First-principles data

At the r²SCAN+rVV10 level, InSiSe in R-3m shows a 5s-projected electron count per In site in the occupied bands of 1.1, an indium 5s band centre (filled states only, valence band top at zero) of -6.07 eV, a 5p-projected electron count per In site in the occupied bands of 1.6, a 3p-projected electron count per Si site in the occupied bands of 2.8, a silicon 3p band centre (filled states only, valence band top at zero) of -3.53 eV and a 4p-projected electron count per Se site in the occupied bands of 4.5.

According to r²SCAN, CO3Ti8 in C2/m has a 3d-projected electron count per Ti site in the occupied bands of 2.8, an occupied Ti 3d band center relative to the Fermi level of -1.69 eV, a 2p-projected electron count per C site in the occupied bands of 3.4, an occupied C 2p band center relative to the Fermi level of -3.73 eV, a 2p-projected electron count per O site in the occupied bands of 4.9 and an occupied O 2p band center relative to the Fermi level of -7.18 eV.

According to r²SCAN, CaCoY in C2/m has a plasma frequency of 1.82 eV, an rms Fermi velocity ⟨v_F²⟩^(1/2) of 2.28 ×10⁵ m/s, a ρ0 × λ of 38.7 ×10⁻¹⁶ Ω m², a smallest principal plasma frequency of 1.60 eV, a largest principal plasma frequency of 2.08 eV and a ρλ product along the best axis of 30.1 ×10⁻¹⁶ Ω m².

At the r²SCAN level, CoSrZn3 in Pm-3m shows a net spin moment of 0.00 μ_B/atom.